Simulation summary

According to DFT-r2SCAN, TaMo4Sn4 (No. 87) has a crystal density of 10.01 g cm⁻³, a formation energy ΔE_cp relative to the most competing phases of 193 meV atom⁻¹, a cohesion energy of 4.71 eV/atom and a total density of states (TDOS) at E_F of 0.35 per eV per atom.